Calculated properties

crystal	space group	case	measured	theory	result
LiLuBr2Cl2	P2/c	gap: HSE06, wavelength: 589, thickness: 500	-	an independent-particle absorption spectrum (r²SCAN+rVV10, shifted to HSE06's gap)	calculated offset of the absorption edge above Eg 0.21 eV; variation of the optical absorption onset with polarisation 0.27 eV; optical absorption coefficient α at 589 nm 0.00 per μm; photovoltaic efficiency limit for an absorber thickness of 500 nm 0.0 %; n at 589 nm 1.87; birefringence value (Δn) at λ = 589 nm 0.068
SrCu3Sn4O12	Im-3	-	-	r2SCAN	atomic volume 11.4 Å³ per atom
RbFeO2	I-42d	-	-	r²SCAN linear response, Monte Carlo	T_N (linear response) 1022 K
orthorhombic calcium beryllium oxide (CaBe₂O₃)	Cmc2₁, No. 36	-	-	HSE06	calculated lowest direct bandgap 6.63 eV; volumetric mass density 3.24 g/cm³; energy above the convex hull of competing phases 46 meV/atom
Ba2FeIF6	P4/mmm	-	-	r²SCAN+U	volumetric mass density 3.34 g/cm³; energy above the convex hull of competing phases 264 meV/atom
orthorhombic scandium tungsten cobalt boride (ScW₂CoB₄)	Immm, No. 71	-	-	PBE	bulk modulus K 238 GPa
tetragonal intermetallic Fe₄NiAl₈	I4mm, No. 107	-	-	r2SCAN	atomic volume 12.4 Å³ per atom
Ba3BiMnF5	P4/nmm	-	-	r²SCAN+U	calculated lowest direct bandgap 1.24 eV
orthorhombic potassium barium iodide (K₂BaI₄)	Pbam, No. 55	-	-	r²SCAN+rVV10	net magnetic moment μ 0.00 μB/atom
tetragonal tin fluoride (SnF₂)	P4₁, No. 76	-	SnF2 (monoclinic, C2/c): density 4.85 g/cm³	HSE06+D3	calculated lowest direct bandgap 4.96 eV; volumetric mass density 4.02 g/cm³
monoclinic EuSi(PO₄)₂	C2/m, No. 12	-	-	r2SCAN	atomic volume 11.7 Å³ per atom
monoclinic cobalt fluoride (CoF₄)	P2₁/c, No. 14	-	-	r²SCAN+U	atomic volume 12.3 Å³ per atom